Calculated properties

Pd_Ta in a-Ta<sub>50</sub>C<sub>25</sub>N<sub>25</sub>, averaged over sites by r²SCAN (remark: not checked against measurements; a learned potential made the glass; some hops end in hardly any well; some hops differ from the host atom's; only 2 sites gave a value; sites were chosen for an easy hop of the host's atom) -> E<sub>a</sub>(vacancy hop) − E<sub>a</sub>(Ta self-hop), from barrier difference minus vacancy binding -1.03 eV
HZO in Pc, C–Sr complex (C<sub>O</sub>–Sr<sub>Hf</sub>), polar orthorhombic phase, Hf and Zr in alternate (001) planes, charge -1, spin 1/2, on the O site with 2 Hf and 1 Zr at a mean 2.11 Å, about C1 symmetry, nucleus: Hf with 7 O at 1.99 to 2.60 Å and 1 C at 2.17 Å, 2.17 Å from the atom with the most spin by r2SCAN on HSE06 geometries -> atomic spin population (Voronoi partitioning) 0.015 electrons
amorphous SiO2 with 4.1 OH per nm², reaction O-H* + O-GeBr3* → (O)2GeBr2* + HBr (later ligand exchange; following O-H* + GeBr4 → O-GeBr3* + HBr; the grafted Ge is bonded to one O of the surface), 1.45 nm² cell by transition-state theory on HSE06-D3(BJ)//r2SCAN+rVV10 (remark: r2SCAN+rVV10 missed its lab check on barriers; one patch of a glass that a learned potential made) -> decadic logarithm of the unimolecular rate constant in s⁻¹ for barrier crossing at 100 °C -4.2, decadic logarithm of the unimolecular rate constant in s⁻¹ for barrier crossing at 200 °C -0.8, decadic logarithm of the unimolecular rate constant in s⁻¹ for barrier crossing at 300 °C 1.4, decadic logarithm of the unimolecular rate constant in s⁻¹ for barrier crossing at 400 °C 2.9
Si2N2O in Cmc21, B on Si's site next to P on Si's site, charge +1, spin 1/2, about C1 symmetry, nucleus: O with 2 Si at 1.61 to 1.65 Å, 2.69 Å from the atom with the most spin by HSE (remark: not fully relaxed) -> isotropic ¹⁷O hyperfine constant A<sub>iso</sub> -12.2 MHz, axial component of the ¹⁷O hyperfine tensor, (A∥ − A<sub>iso</sub>)/2 -4.26 MHz, eQV_zz/h at the ¹⁷O nucleus -5.38 MHz, asymmetry of the EFG tensor 0.18, atomic spin population (Voronoi partitioning) 0.022 electrons, s contribution to the site's PAW-sphere spin magnetisation 0.002 electrons
gas-phase reaction HfCl4 + SiH3OH → Hf(OSiH3)Cl3 + HCl, second reactant: a molecular model of a lone silanol, in its smallest model; surface modeled: silica by ωB97M-V//ωB97X-D3(BJ) (remark: not checked against measurements) -> Gibbs free energy of reaction at 100 °C and 1 bar -14.4 kJ/mol, Gibbs free energy of reaction at 200 °C and 1 bar -13.1 kJ/mol, Gibbs free energy of reaction at 300 °C and 1 bar -11.8 kJ/mol, Gibbs free energy of reaction at 400 °C and 1 bar -10.5 kJ/mol
zinc blende gallium phosphide in F-43m, Ge dopant on a P site, M<sub>tot</sub> = 1 μ_B at q = 0, M<sub>tot</sub> = 0 μ_B at q = -1 by r²SCAN (remark: depends on the cell's size; this method missed its lab check) -> (-1/0) CTL above the VBM 0.15 eV, (-1/0) CTL below the CBM 1.70 eV [lab value: GaP (zincblende, F-43m): defect level above the valence band 0.265 eV (for Ge, shallow acceptor, P site), defect level above the valence band 0.265 eV (for Ge, acceptor, P site)]
aqueous equilibrium [Ce(H2O)8]³⁺ + C8H4O4²⁻ ⇌ [Ce(C8H4O4)(H2O)8]⁺, ligand, in any protonation state: phthalate by ωB97M-V/C-PCM//B3LYP-D4 with no outer waters (remark: the same calculation in ωB97M-V/SMD missed its lab check) -> binding constant expressed as log10 K at 25 °C 25.5
aqueous cleavage of the Ti-N bond of Ti(OH)3-NHTi(OH)3 (a cluster model of the oxidised surface of a nitride of Ti) by two HF, explicit solvation by 3 extra waters, 1 molar etchant in preassociated form, bond from metal to entering group formed first by B3LYP-D4/C-PCM (remark: this method missed its lab check; the metal has fewer neighbors than in many solids, so may react far more easily than its film; the metal may hold too few waters; ωB97M-V's barriers on metals are below measured ones; forms with a further bridge, which can be much lower, were left out) -> G(top) − G(bottom) at 25 °C for the two points that set the ωB97M-V barrier 32.5 kJ/mol
the gas-phase ligand exchange TaBr5 + BCl3 → TaBr4Cl + BBrCl2 by ωB97M-V//ωB97X-D3(BJ) (remark: not checked against measurements) -> enthalpy of the singlet transition state for step 2 of 2 relative to the separated reactants at 298 K 7.2 kJ/mol
monoclinic (P21/c) Hf0.5Zr0.5O2 with Al on 3.12% of the cation sites and H on 1.56% of the anion sites, stress-free, one quasi-random Zr16Hf15AlO63H cell by LDA -> direction-averaged clamped-strain static permittivity 18.1, smallest principal value of ε<sub>r</sub>^S (static) 14.8, intermediate principal static dielectric constant at constant strain 18.9, highest principal component of the static clamped-strain permittivity 20.6
aqueous-phase intermediate of Si-O bond breaking in cluster Si(OH)<sub>3</sub>-OSi(OSiH<sub>3</sub>)<sub>3</sub> (SiO<sub>2</sub> model) by H2O, H<sub>3</sub>PO<sub>4</sub>-assisted, 3 further explicit waters, etchant at 1 mol/L, associative path; at this point: adduct by B3LYP-D4/C-PCM -> Si–O distance to the leaving group 1.695 angstrom
otherwise H-covered Ge(001)-2×1, band of the rock of GeH3 bonded to Ge (4 modes per cell) at the reacting site after the step Ge2H6(g) → GeH3* + GeH3* (at the two atoms of one dimer (bare Ge and bare Ge)), 2.6 nm² cell by r2SCAN+rVV10 (remark: the product may have lower forms) -> intensity-weighted average harmonic wavenumber 450 cm^-1, harmonic wavenumber after deuteration (H → D) 330 cm^-1